Computed values

formula; space group; system; theory; remark; result; lab value
Ti2CrCN2; Immm; -; r²SCAN+rVV10; -; "density of states within about 0.2 eV of the Fermi level 0.215 states/eV per atom; spin polarisation near the Fermi level -35.26 %; largest spin moment on one atom 2.307 μB"; -
KFeAgF6; C2; neutral F vacancy (site 1 of 3), 27-atom cell; r²SCAN+rVV10; -; "net spin moment of the cell 13 μB; largest spin moment on one atom 4.082 μB"; -
VMoC; Pca21; C-site S, 1 in every 8 substituted; PBEsol+DMFT; -; "largest lasting moment of a d shell in the paramagnet 0.169 μB; largest instantaneous moment of a d shell 1.801 μB"; -
Cs2AgCuBr6 (100) surface; I4/mmm; 3.7 Å slab; HSE06; -; "mean distance to the nearest neighbour 2.634 Å; distance between the film's outermost nuclei 3.299 Å; shortest distance between two atoms 2.326 Å"; -
FeSN; Pmn21; -; PBEsol; -; net moment 0.26 μB/atom; -
wurtzite InP; P63mc; Ir substituting for In, 1 in 18; r²SCAN+rVV10; doubtful; "net spin moment of the cell 0.500 μB; largest spin moment on one atom 0.166 μB"; -
ordered Si0.5Sn0.5; Pnnm; -; HSEsol; -; calculated smallest direct gap 1.174 eV; -
Sr2Zn2Sb2O; P63/mmc; neutral Sr self-interstitial, 42 atoms/cell; r2SCAN; -; largest shift of a host atom 0.510 Å; -
CsSnS3 (110) surface; P-1; 7.2 Å slab; HSE06; -; calculated band gap 3.16 eV; bulk CsSnS3 (triclinic, P-1): band gap 2.44 eV
W2Mo3S9Se; Cm; -; rVV10; -; bulk modulus 57 GPa; -
Ti6CuTeSe; P-6; -; SG4; -; calculated band gap 0.00 eV; -
Cu2SiSe4; I-42m; Se-site Br, 1 in every 20 substituted; r2SCAN; -; "lattice constant a 5.482 Å; lattice constant c 10.43 Å; mean distance from the doped site to its 3 nearest neighbours 2.533 Å; change in volume per atom 1.343 %"; -
A15 Nb3Ge; Pm-3n; Ge-site Pt, 1 in every 8 substituted; r2SCAN; -; density of states within about 0.4 eV of the Fermi level 0.954 states/eV per atom; -
Sc3HfCu2; P4/mmm; neutral antisite Sc on the Hf sublattice, 24 atoms/cell; HSE06; -; density of states within about 0.4 eV of the Fermi level 0.731 states/eV per atom; -
DyCuAs2; P4/nmm; -; BEEF-vdW; -; net moment 1.18 μB/atom; -
NiZnAs (001) surface; P4/nmm; 16.6 Å slab; r2SCAN; -; work function 4.49 eV; -
Hf2CoNi6; -; (001)-oriented film, ~12 Å thick, indexed on the ordered crystal's axes, outermost Ni replaced by Pt; TM; -; "density of states within about 0.2 eV of the Fermi level 0.901 states/eV per atom; spin polarisation near the Fermi level -22.60 %; largest spin moment on one atom 1.114 μB"; -
TaW2Mo (110) surface; F-43m; 4.5 Å slab; rev-vdW-DF2; doubtful: it includes the strain energy of another functional's geometry; surface energy 3.25 J/m2; -
MgCd2Hg2Te5; Imm2; -; PET-OMAD-S (machine-learned potential); -; energy of formation -0.37 eV/atom; -
TiNbGaC; P-6m2; neutral Ga vacancy (next to 6 Ga and 6 Ti), 32-atom cell, from the pure elements; r2SCAN; -; defect formation energy 2.83 eV; -
HfNbPd; -; (100)-oriented film, thickness ≈ 8 Å, indices referred to the ordered cell; vdW-DF3-opt1; -; density of states within about 0.2 eV of the Fermi level 0.854 states/eV per atom; -
CaSnZnCdO4; Pm; -; PBEsol; -; volume 16.1 Å³/atom; -
Ni6CuIn5; P-6m2; Pd substituting for Ni, 1 in 18; r2SCAN; -; density of states within about 0.4 eV of the Fermi level 0.519 states/eV per atom; -
Pd4Au2Ag; P1; neutral Ag monovacancy (next to 2 Ag, 2 Au and 8 Pd), 28 atoms/cell; HSE06; -; density of states within about 0.4 eV of the Fermi level 0.706 states/eV per atom; -
Gd2Ge2O7; P1; neutral Gd monovacancy (site 2 of 4), 44-atom cell, μi = μi(pure element); HSE06; doubtful: it includes the strain energy of another functional's geometry; defect formation energy 15.39 eV; -
Ba2Ir3O9; I23; Ir-site Ru, 1 in every 6 substituted; HSE06; -; density of states within about 0.4 eV of the Fermi level 0.258 states/eV per atom; -
Sc3Ru2Ga; P4/mmm; -; HSE06; -; "elastic constant C33 187.4 GPa; elastic constant C44 67.87 GPa; Poisson's ratio (Hill average) 0.269; longitudinal speed of sound in a polycrystal 5.748 km/s; transverse speed of sound in a polycrystal 3.234 km/s; elastic Debye temperature 415.8 K"; -
ScPd2Ni; P4/mmm; neutral antisite Ni on the Sc sublattice, 32-atom cell, μi = μi(pure element); HSE06; doubtful: it includes the strain energy of another functional's geometry; defect formation energy 0.24 eV; -
La5YAs6; C2/m; neutral As monovacancy (site 2 of 2), 36-atom cell, μi = μi(pure element); PET-MAD-S 1.6 (machine-learned potential); -; defect formation energy 3.30 eV; -
InVO4; Cmcm; -; PBEsol+DMFT; -; "largest lasting moment of a d shell in the paramagnet 0.000 μB; largest instantaneous moment of a d shell 1.478 μB"; -
Sc6AlSn; P4/mmm; neutral antisite Al on the Sn sublattice, 32-atom cell, μi = μi(pure element); PBEsol; -; defect formation energy 0.83 eV; -
Ga8Te3Se5; Cm; neutral Se vacancy (site 3 of 5), 32-atom cell; LDA; -; "calculated widest gap near the Fermi level 0.370 eV; calculated gap between filled and empty levels 0.370 eV"; -